Co3PtGa4 [P4/mmm, No. 123] by Meep, on r²SCAN → photomask dense-line image contrast 95.5 %, reticle-induced offset in best focus between two pitches 5.3 nm
Co3PtBe4 [P4/mmm, No. 123] by Meep, on r²SCAN → photomask dense-line image contrast 97.0 %, reticle-induced offset in best focus between two pitches 6.5 nm
rutile niobium dioxide by Meep, on r²SCAN → photomask dense-line image contrast 96.3 %, reticle-induced offset in best focus between two pitches 7.1 nm
Sc2Ir5InB2 [P4/mbm] by Meep, on r²SCAN → photomask dense-line image contrast 94.8 %, reticle-induced offset in best focus between two pitches 7.0 nm